{"compound": "Sc3TlIn2Te6", "space_group": "C2/m", "method": "MS2", "remark": "doubtful: it includes the strain energy of another functional's geometry", "formation energy referenced to the R-3m phases of ScInTe2 and ScTlTe2 [meV per atom]": 0.765}